{"compound": "LiTiRhPb", "space_group": "F-43m, #216", "system": "at 5 GPa", "method": "PET-OMAD-S (machine-learned potential)", "volume [Å³ per atom]": 15}
{"compound": "TaMo3", "space_group": "Immm, #71", "method": "r2SCAN", "density of states within about 0.4 eV of the Fermi level [states/eV per atom]": 0.485, "highest zone-centre vibration of the computed cell [cm⁻¹]": 260.8}